At the HSE06 on r2SCAN geometries level, a Zn atom (bonded to 4 O; 3.83 Å from the defect) at interstitial H (charge -1; as a hydroxyl; nearest metals Zn at 2.4 Å, Zn at 2.5 Å, Zn at 2.6 Å, In at 3.1 Å and Ga at 3.3 Å) in low-density non-crystalline InGaZnO4 (mass density 5.24 g/cm³) (remark: such values missed their lab check; a learned potential made the glass; metals trap two of the electrons, and in HSE06 such forms are almost never as stable as charge +1; includes a lasting rearrangement of the glass; the sign means little, as η is near 1) shows an electric quadrupole interaction constant C_Q(⁶⁷Zn) of 30.4 MHz. At the HSE06-D3(BJ)//r2SCAN+rVV10 with a ωB97M-V cluster correction level, the reaction AsH3(g) + H* → AsH2* + H2(g) (exchange with a surface group; the two bonds swap partners) at a surface Ge atom on hydrogen-covered germanium (111) surface (in-plane supercell area 1.25 nm²) (remark: not checked against measurements) shows an activation energy from the adsorbed state of 2.15 eV, a relative energy of the transition state (zero = separated reactants) of 1.94 eV, a backward barrier from the adsorbed products of 2.54 eV and an energetic span δE, max(E_j − E_i) with state j after state i, desorption included of 2.15 eV. At the LDA on r2SCAN geometries level, slip by 1/6[11-2] on (111) in AlSb (F-43m) (in the glide set, under 3% compressive strain along the plane's normal, counting the work against that constant stress) (remark: not checked against measurements) shows an unstable stacking fault energy γ_usf with relaxation only normal to the slip plane of 1234 mJ/m² and a generalised stacking fault energy at complete slip, with relaxation restricted to the normal direction of 35.0 mJ/m². At the r2SCAN+rVV10 level, CO adsorbate on a bare β-Ga2O3(010) slab (not dissociated, surface concentration 0.73E14 cm-2) (remark: the surface is metastable, as it has a lower form; a bond of the surface opens) shows an adsorption energy E_ads (negative = exothermic) of -1.50 eV. According to r2SCAN+rVV10, SrTiO3 (perovskite, 4 f.u. cell, 1 Ba in place of Sr) ((001) film biaxially strained by 0%, Pm structure) (remark: not checked against measurements; for one orientation of the dopants) has a normalized projection of the VBM onto O atoms of 0.99, a Ti contribution to the conduction band minimum of 0.92 and an O contribution to the conduction band minimum of 0.05. According to transition-state theory on ωB97M-V//r2SCAN+rVV10, the reaction O-H* + Zr(NMe2)4 → O-Zr(NMe2)3* + HNMe2 (Zr(NMe2)4 = tetrakis(dimethylamido)zirconium) at a full inhibitor layer of (dimethylamino)trimethylsilane (bound by SiMe3(NMe2) + H* → SiC3H9* + C2H7N; 3.0 per nm²), less one molecule per cell, on hydroxylated m-ZrO2(-111) slab carrying 4.5 bridging OH per nm² (1.33 nm² slab cell, gas phase at 10 Pa) (remark: not checked against measurements; a higher saddle may lie on the way; an unconfirmed saddle; with estimated vibrations) has an Arrhenius activation energy of the surface reaction starting from the adsorbed state at 250 °C of 0.57 eV, a common logarithm of the forward reaction rate coefficient (per second, from the adsorbed state) at 250 °C of 7.5, a log10 of the rate constant of the reverse reaction in s⁻¹ at 250 °C of 4.5 and a log10 of the reaction probability at 250 °C of -2.3. At the r2SCAN+rVV10 level, AlMe3 adsorbed on bare β-Si3N4(0001) (not dissociated, surface concentration 0.67E14 cm-2) (remark: not checked against measurements; the surface is metastable, as it has a lower form; at best metastable, as a reacted form is lower in r2SCAN+rVV10) shows an E_ads (vs. ½ Al2Me6) of -2.42 eV. At the r2SCAN-D4//ωB97X-D3(BJ) level, the gas-phase DEA channel Te(SH)2 + e⁻ → Te(SH)⁻ + SH (remark: not checked against measurements) shows a minimum energy thermochemically required for the reaction at 0 K of 0.22 eV. According to optB88-vdW//rev-vdW-DF2, SiF2N(CH3)2(ads) → N(CH3)2(ads) + SiF2(ads) on mixed-terminated (Co/Si) CoSi(100) (remark: not checked against measurements) has a reaction energy at infinite separation of the adsorbed species of 0.62 eV. According to DD-RSH-CAM, Rh on La's site in hexagonal La2O3 (P-3m1) has a shortest Rh–O bond length, q = +6 of 1.84 Å, an off-centre displacement of the Rh atom at charge +6 of 0.55 Å, a shortest Rh–O bond length, q = +5 of 1.86 Å, an off-centre displacement of the Rh atom at charge +5 of 0.50 Å, a shortest Rh–O bond length, q = +2 of 1.87 Å and an off-centre displacement of the Rh atom at charge +2 of 0.27 Å. At the r²SCAN level, an O vacancy with added H near the interface of SiO2 on Si(001) (model 2) (0.8 Å on the silicon side of interface no. 1) (remark: one site in one model; not checked against measurements) shows a defect binding energy (positive if binding is favorable) relative to H_i placed 7.0 Å inside the Si, with the Fermi energy at the VBM of Si of 0.70 eV. According to PBE0-D3(BJ) on r2SCAN+rVV10 geometries, the reaction Si-O + HF → Si-F + H-O of one molecule with one Si-O bond in porous carbon-doped oxide (SiCOH) with a methyl-to-silicon ratio of 2:3 (Si27C18O45H54 supercell) (a single 1.62 Å bond, picked for its low TS energy, between the attacked Si (bound to 3 O, 1 C) and the leaving O (bound to 2 Si, bond angle 136°)) (remark: the glass is a bond-switching model; the highest of 2 saddles) has a calculated supercell bandgap at the Γ point in the transition state of 7.54 eV. According to B3LYP-D4/C-PCM with 12 explicit outer waters, aqueous-phase [WO2(C2H4O2)2(OH)2] (octahedral, singlet, ligand bound by 2 carboxyl O, protonated at carboxyl O ×2; ligand, in any protonation state: acetate) has a d_av(W–O_carboxyl) of 2.302 Å, a ⟨r(W–O_oxo)⟩ of 1.742 Å, a W–O(H) bond length (avg.) of 1.950 Å, a count of donated hydrogen bonds to outer-sphere water of 2 and a total number of HBs accepted from the outer solvating waters of 4. At the scalar-relativistic LDA level, a neutral Ba atom interacting with a neutral Ir atom in vacuum (lowest state found, E(AB) − E(A) − E(B)) (remark: not checked against measurements) shows an interatomic potential at 0.4 Å of 8957.2 eV, an interatomic potential at 0.45 Å of 6241.2 eV, an interatomic potential at 0.5 Å of 4501.2 eV, an interatomic potential at 0.6 Å of 2488.7 eV, an interatomic potential at 0.7 Å of 1426.8 eV and an interatomic potential at 0.8 Å of 850.7 eV. At the RPBE//rev-vdW-DF2 level, I adlayer on the Al-terminated RuAl(100) surface (slab cell with a surface area of 1.07 nm²) (remark: not checked against measurements) shows an average formation energy per adsorbate with respect to I2 gas, 6.5 adsorbates/nm² of -1.32 eV, an average formation energy per adsorbate with respect to I2 gas, 7.4 adsorbates/nm² of -1.07 eV and an average formation energy per adsorbate with respect to I2 gas, 8.4 adsorbates/nm² of -0.87 eV. According to B2GP-PLYP-D3(BJ)//ωB97X-D3(BJ), the gas-phase DEA reaction CF3CH2CH3 + e⁻ → CH3CH2CF2 + F⁻ (parent molecule: 1,1,1-trifluoropropane) (remark: not checked against measurements) has a minimum energy thermochemically required for the reaction at 0 K of 1.98 eV.